metal-ferroelectric-metal stack of (001)-oriented Pca2_1 Hf0.5Zr0.5O2 and Si-terminated CoSi2(001) at zero bias, 8 cation planes thick, ordered alloy, fluorite-type CoSi2 strained to fit the film, abrupt single-domain model, polarization counted from cubic fluorite, with 1 O removed for each outermost cation at its top interface, polarized toward the top interface, at the interface that the polarization points toward; r²SCAN+rVV10 (remark: not checked against measurements; the electrode is strained by up to 5.1%; the film reconstructed here); Zr(film)–Si(electrode) contacts per unit interface area 15.1 per nm²; minimum distance between Zr in the film and Si in the electrode 2.78 Å; avg. contact length, film Zr to electrode Si 2.81 Å; Hf(film)–Si(electrode) contacts per unit interface area 15.1 per nm²; minimum distance between Hf in the film and Si in the electrode 2.80 Å; avg. contact length, film Hf to electrode Si 2.84 Å